First-principles data

1. H/Si(100)-(2×1) at 1 ML coverage (one H on each dimerized Si), those unreacted Si-H bonds that were held in place (5 per cell) around the step Si-H* + CoCp2 → Si-C5H5* + CoH(C5H5), 1.2 nm² cell: finite-field PBEsol (remark: not checked against measurements; each bond is taken as a local mode) summed infrared intensity of their stretches (before the step, field normal to the surface) 68 km/mol
2. amorphous SiO₂ surface carrying 4.1 × 10¹⁴ OH/cm², those unreacted O-H bonds that were held in place (2 per cell) around the step O-H* + (O)2HfCl2* → (O)3HfCl* + HCl (earlier: HfCl4 binds at O-H and loses Cl as HCl, then the grafted group loses Cl as HCl to another O-H), 1.5 nm² cell: finite-field PBEsol (remark: not checked against measurements; one small patch, and a learned potential made the glass; each bond is taken as a local mode) summed infrared intensity of their stretches (before the step, field normal to the surface) 13 km/mol